Simulation summary

formula  symmetry  system  method  result  expt.
PtVMoS6  Cm, no. 8  -  OFR2  DOS near EF (about ±0.2 eV) 0.355 states/eV per atom  -
Mo3Rh2Cu3  R32, no. 155  -  r2SCAN-L  DOS near EF (about ±0.2 eV) 0.767 states/eV per atom  -
Ca4LiSn2  R-3m, no. 166  -  PET-OMat-S (machine-learned potential)  volume 31.0 A^3/atom  -
GaAl2P3  P3m1  -0.8% uniaxial strain along [0001]  r2SCAN  E_strained − E_unstrained 0.711 meV per atom; axial stress under uniaxial loading (tensile positive) -1.351 GPa  -
BSe  R-3m  at 3 GPa  r2SCAN+D4  electron band mass 0.32 m_e  -
Fe3C  R-3c, no. 167  parallel magnetic moments  r2SCAN  magnetic moment 1.75 μB per atom  Fe3C (cementite, Pnma): saturation moment per atom 1.2 μB (291 K, average per Fe atom at 18 C)
ordered Rb0.5Na0.5PbSb0.25As0.75  Cm, no. 8  +2% equibiaxial strain in (001)  TPSS  calculated minimum direct band gap 0.583 eV  -
SrNiCuAu  Pm, no. 6  +1% equibiaxial strain in (100)  LDA  volume 19.8 A^3/atom  -